First-principles data

HSE06 predicts that YCuSnSe2S (Cc) (remark: doubtful: it includes the strain energy of another functional's geometry) has an excess enthalpy over a mechanical mixture of Ama2 YCuSnS3 and Ama2 YCuSnSe3 of 5.150 meV per atom.